First-principles data

hybrid DFT (HSE06) predicts that BaBePH in P3m1, trigonal has a calculated VBM–CBM gap of 2.10 eV.